DFT results

formula  symmetry  theory  result
Mn2ZnTe3  P-3m1  DFT (LDA)  net magnetization 1.24 μB/atom
Pb3Si5  R3m  DFT-PBE  formation energy per atom 0.38 eV atom⁻¹